HfNbSn (I4/mmm, No. 139), (001) surface, 15.2 Å film by vdW-DF-cx => mean density of states in a window of roughly ±0.2 eV centred on E_F 0.534 states/eV per atom
FePt (C2/m, No. 12), (100) surface, 4.3 Å film by r²SCAN => mean density of states in a window of roughly ±0.2 eV centred on E_F 0.669 states/eV per atom, spin polarization around the Fermi energy -53.44 %, maximum site-projected spin moment 3.365 Bohr magnetons